Computed values

According to PBE0-D3(BJ), the gas-phase reaction Mg(iBu)Cl → MgCl + iBu (remark: not checked against measurements) has a bond dissociation enthalpy at 298 K of 235.8 kJ/mol and a reaction entropy at 298 K and 1 bar of 164 J/(mol K).
At the ωB97M-V//PBE0-D3(BJ) level, the gas-phase reaction TiCp(NMe2)3 → Ti(NMe2)3 + Cp (remark: not checked against measurements; unsure, as CCSD(T) disagrees) shows a bond dissociation enthalpy at 298 K of 323.7 kJ/mol, a Gibbs energy of reaction at 298 K and 1 bar of 259 kJ/mol, a Gibbs energy of reaction at 500 K and 1 bar of 216 kJ/mol and a Gibbs energy of reaction at 700 K and 1 bar of 175 kJ/mol.
At the CCSD(T)//PBE0-D3(BJ) level, the gas-phase reaction TaCl3(NH2)2 → TaCl2(NH2)2 + Cl shows a bond dissociation enthalpy at 298 K of 389.8 kJ/mol.
At the CCSD(T)//PBE0-D3(BJ) level, the gas-phase reaction PCl2(OSiMe3) → PCl2 + OSiMe3 (remark: not checked against measurements) shows a bond dissociation enthalpy at 298 K of 431.8 kJ/mol.
At the PBE0-D3(BJ) level, the gas-phase reaction ZnCl2(CO) → ZnCl2 + CO (remark: not checked against measurements) shows a bond dissociation enthalpy at 298 K of 16.9 kJ/mol and a reaction entropy at 298 K and 1 bar of 99 J/(mol K).
According to CCSD(T)//PBE0-D3(BJ), the gas-phase reaction AgCl(N2) → AgCl + N2 (remark: not checked against measurements) has a bond dissociation enthalpy at 298 K of 52.6 kJ/mol.
According to CCSD(T)//PBE0-D3(BJ), the gas-phase reaction IrCp(CO)(N2) → IrCp(CO) + N2 (remark: not checked against measurements; a ground state's spin is unsure) has a bond dissociation enthalpy at 298 K of 130.8 kJ/mol.
According to ωB97M-V//PBE0-D3(BJ), the gas-phase reaction Y(NEt2)3 → Y(NEt2)2 + NEt2 (remark: not checked against measurements) has a bond dissociation enthalpy at 298 K of 369.9 kJ/mol, a Gibbs energy of reaction at 298 K and 1 bar of 305 kJ/mol, a Gibbs energy of reaction at 500 K and 1 bar of 260 kJ/mol and a Gibbs energy of reaction at 700 K and 1 bar of 216 kJ/mol.
At the r2SCAN-D4//PBE0-D3(BJ) level, the gas-phase reaction SiH3(NMe2) → SiH2(NMe2) + H shows a bond dissociation enthalpy at 298 K of 351.1 kJ/mol.
According to ωB97M(2)//PBE0-D3(BJ), the gas-phase reaction MoF6 → MoF5 + F has a bond dissociation enthalpy at 298 K of 365.6 kJ/mol.
According to PBE0-D3(BJ), the gas-phase reaction Fe(C6H6)(chd) → Fe(C6H6) + chd (chd: 1,3-cyclohexadiene) (remark: not checked against measurements; the functionals disagree widely) has a bond dissociation enthalpy at 298 K of 208.8 kJ/mol and a reaction entropy at 298 K and 1 bar of 196 J/(mol K).
At the r2SCAN-D4//PBE0-D3(BJ) level, the gas-phase reaction Y(hfac)3 → Y(hfac)2 + hfac (hfac: hexafluoroacetylacetonato) (remark: not checked against measurements) shows a bond dissociation enthalpy at 298 K of 448.6 kJ/mol.
At the ωB97M(2)//PBE0-D3(BJ) level, the gas-phase reaction Pb(OiPr)2 → Pb(OiPr) + OiPr (remark: not checked against measurements) shows a bond dissociation enthalpy at 298 K of 287.0 kJ/mol.
According to ωB97M(2)//PBE0-D3(BJ), the gas-phase reaction B(SiH3)Cl2 → B(SiH3)Cl + Cl (remark: not checked against measurements) has a bond dissociation enthalpy at 298 K of 495.5 kJ/mol.
According to ωB97M(2)//PBE0-D3(BJ), the gas-phase reaction ReI4 → ReI3 + I (remark: a ground state's spin is unsure) has a bond dissociation enthalpy at 298 K of 218.8 kJ/mol.
According to r2SCAN-D4//PBE0-D3(BJ), the gas-phase reaction MoCl5(NiPr2) → MoCl5 + NiPr2 (remark: not checked against measurements; the program warned about an electronic state) has a bond dissociation enthalpy at 298 K of 118.7 kJ/mol.
According to r2SCAN-D4//PBE0-D3(BJ), the gas-phase reaction Hf(OMe)4(AsH3) → Hf(OMe)4 + AsH3 (remark: not checked against measurements) has a bond dissociation enthalpy at 298 K of 9.8 kJ/mol.
According to CCSD(T)//PBE0-D3(BJ), the gas-phase reaction Si(CH2SiMe3)Cl3 → SiCl3 + CH2SiMe3 has a bond dissociation enthalpy at 298 K of 397.4 kJ/mol.
At the ωB97M(2)//PBE0-D3(BJ) level, the gas-phase reaction HfCl(OMe)3 → Hf(OMe)3 + Cl (remark: not checked against measurements) shows a bond dissociation enthalpy at 298 K of 517.6 kJ/mol.
At the CCSD(T)//PBE0-D3(BJ) level, the gas-phase reaction AlMe2(NiPr2) → AlMe2 + NiPr2 (remark: not checked against measurements) shows a bond dissociation enthalpy at 298 K of 392.7 kJ/mol.
At the PBE0-D3(BJ) level, the gas-phase reaction Ti(OH)(OMe)3 → Ti(OH)(OMe)2 + OMe (remark: not checked against measurements) shows a bond dissociation enthalpy at 298 K of 371.9 kJ/mol and a reaction entropy at 298 K and 1 bar of 175 J/(mol K).
At the PBE0-D3(BJ) level, the gas-phase reaction MoFCl4 → MoCl4 + F shows a bond dissociation enthalpy at 298 K of 314.2 kJ/mol and a reaction entropy at 298 K and 1 bar of 134 J/(mol K).
At the ωB97M-V//PBE0-D3(BJ) level, the gas-phase reaction GeMe3(tBu) → GeMe3 + tBu shows a bond dissociation enthalpy at 298 K of 300.3 kJ/mol, a Gibbs energy of reaction at 298 K and 1 bar of 239 kJ/mol, a Gibbs energy of reaction at 500 K and 1 bar of 197 kJ/mol and a Gibbs energy of reaction at 700 K and 1 bar of 156 kJ/mol.
At the ωB97M-V//PBE0-D3(BJ) level, the gas-phase reaction Zr(SiCl3)(NMe2)3 → Zr(NMe2)3 + SiCl3 (remark: not checked against measurements) shows a bond dissociation enthalpy at 298 K of 330.3 kJ/mol, a Gibbs energy of reaction at 298 K and 1 bar of 274 kJ/mol, a Gibbs energy of reaction at 500 K and 1 bar of 233 kJ/mol and a Gibbs energy of reaction at 700 K and 1 bar of 192 kJ/mol.
According to ωB97M-V//PBE0-D3(BJ), the gas-phase reaction CuCl(thf) → CuCl + THF (thf: tetrahydrofuran) (remark: this method missed its lab check; unsure, as CCSD(T) disagrees) has a bond dissociation enthalpy at 298 K of 130.9 kJ/mol, a Gibbs energy of reaction at 298 K and 1 bar of 89 kJ/mol, a Gibbs energy of reaction at 500 K and 1 bar of 59 kJ/mol and a Gibbs energy of reaction at 700 K and 1 bar of 30 kJ/mol.
According to CCSD(T)//PBE0-D3(BJ), the gas-phase reaction WF5(hmds) → WF5 + hmds (hmds: bis(trimethylsilyl)amido) (remark: not checked against measurements) has a bond dissociation enthalpy at 298 K of 367.5 kJ/mol.
At the CCSD(T)//PBE0-D3(BJ) level, the gas-phase reaction SiH2(NMe2)2 → SiH2(NMe2) + NMe2 (remark: not checked against measurements) shows a bond dissociation enthalpy at 298 K of 390.8 kJ/mol.
At the PBE0-D3(BJ) level, the gas-phase reaction FeCp(SiH3)(CO)2 → Fe(SiH3)(CO)2 + Cp (remark: not checked against measurements; a ground state's spin is unsure) shows a bond dissociation enthalpy at 298 K of 404.5 kJ/mol and a reaction entropy at 298 K and 1 bar of 224 J/(mol K).
According to ωB97M(2)//PBE0-D3(BJ), the gas-phase reaction Sn(NEt2)2 → Sn(NEt2) + NEt2 (remark: not checked against measurements) has a bond dissociation enthalpy at 298 K of 249.7 kJ/mol.
At the ωB97M-V//PBE0-D3(BJ) level, the gas-phase reaction ZrHCl3 → ZrHCl2 + Cl (remark: not checked against measurements) shows a bond dissociation enthalpy at 298 K of 494.4 kJ/mol, a Gibbs energy of reaction at 298 K and 1 bar of 451 kJ/mol, a Gibbs energy of reaction at 500 K and 1 bar of 422 kJ/mol and a Gibbs energy of reaction at 700 K and 1 bar of 393 kJ/mol.
According to CCSD(T)//PBE0-D3(BJ), the gas-phase reaction AlH2(SiH3) → AlH(SiH3) + H (remark: not checked against measurements) has a bond dissociation enthalpy at 298 K of 345.9 kJ/mol.
According to r2SCAN-D4//PBE0-D3(BJ), the gas-phase reaction SeH(CF3) → SeH + CF3 has a bond dissociation enthalpy at 298 K of 254.2 kJ/mol.